Calculated properties

crystal, case, method, remark, "reaction energy of filling the O vacancy (negative if favourable) (from ½F2, charge 0 when empty and +1 when filled, Fermi level at the conduction band minimum) [eV]", "reaction energy of filling the O vacancy (negative if favourable) (from ½F2, charge +2 when empty and +1 when filled, Fermi level at the conduction band minimum) [eV]"
F on O's site in amorphous InGaZnO4 of low density (5.53 g/cm³), "at an O site originally bonded to Ga at 1.90 Å, In at 2.25 Å, In at 2.25 Å, In at 2.32 Å", r²SCAN, a learned potential made the glass; not checked against measurements; one site in one model, -3.73, -4.03